crystal  space group  case  method  unrelaxed cleavage energy at full separation [J/m²]
cubic Cu (copper)  Fm3̄m  decohesion at a (111) layer of platinum atoms substituting for copper, 4.52 Pt per nm² or 1 per 4 primitive cells of the plane, neutral cell, cut between atomic planes 2.06 Å apart  DFT (r2SCAN)  3.069